formula; space group; system; theory; remark; result
Li4Pt4ZnGa7; Fd-3m; far pair; SCAN; doubtful; density of states within about 0.4 eV of the Fermi level 0.229 states/eV per atom
europium(II) titanate (EuTiO3); I4/mcm; -; DFT (LDA); doubtful; "density of states within about 0.4 eV of the Fermi level 0.818 states/eV per atom; spin polarisation near the Fermi level 70.00 %"
Nb2CS2; -; tantalum substituting for niobium in a sheet, 1 in 14; DFT (LDA); doubtful; density of states within about 0.4 eV of the Fermi level 0.266 states/eV per atom
SrAl4; I4/mmm; neutral aluminum vacancy (4-fold site), 25-atom cell; DFT-PBE; -; density of states within about 0.4 eV of the Fermi level 0.337 states/eV per atom
CoPtAl2; P4/mmm; -; DFT-PBE; -; "density of states within about 0.4 eV of the Fermi level 0.385 states/eV per atom; spin polarisation near the Fermi level 8.58 %; largest spin moment on one atom 0.805 μB"
BaNbS3; P6_3/mmc; bismuth substituting for niobium, 1 in 6; DFT-PBEsol; doubtful: the average over energy may be far from the value at the Fermi level itself, and can even change the other way; density of states within about 0.4 eV of the Fermi level 0.163 states/eV per atom
Ti3Hf2C2N3; R3m; neutral Ti vacancy (site 3 of 3), 40-atom cell; DFT-PBEsol; -; density of states within about 0.4 eV of the Fermi level 0.275 states/eV per atom
Sr5Al9; R-3m; neutral aluminum vacancy (11-fold site), 28-atom cell; DFT-PBE; -; density of states within about 0.4 eV of the Fermi level 0.486 states/eV per atom
pyrite-type NiAs2; Pa-3; -; DFT-PBEsol; -; density of states within about 0.4 eV of the Fermi level 0.300 states/eV per atom
AuBe5-type LuCu5; -; neutral antisite copper on the lutetium sublattice, 24-atom cell; DFT-r2SCAN; -; density of states within about 0.4 eV of the Fermi level 0.416 states/eV per atom
InGa2N2Sb; Cm; neutral antisite antimony on the indium sublattice, 30-atom cell; DFT-PBEsol; -; density of states within about 0.4 eV of the Fermi level 0.179 states/eV per atom
ordered Cu2Sb0.5As0.5; P4mm; neutral antimony vacancy, 24-atom cell; DFT-PBEsol; -; density of states within about 0.4 eV of the Fermi level 0.323 states/eV per atom